formula  symmetry  system  functional  remark  result
BaCrSb2  #139  uniaxial [001] strain of -2.25%, laterally clamped  PBEsol  -  avg. NN distance r_NN 2.965 Å; shortest Cr nearest-neighbour distance 2.682 Å; distance from Cr to its farthest first-shell neighbor 3.046 Å
skutterudite IrSb3  -  +0.8% axial strain in the [111] direction  PBE0@PBE  doubtful: the smearing may have much effect on the result  computed E_gap 1.08 eV
defect chalcopyrite HgGa2S4  -  +2% axial strain in the [001] direction  PBEsol  -  hole effective mass (harmonic mean over directions) 0.376 m_0; strain energy per atom 0.903 meV/atom; applied uniaxial stress (σ > 0 for tension) 0.717 GPa
TaNi  #221  in the unit cell of TaRu  r2SCAN  -  net magnetization 0.44 μ_B/atom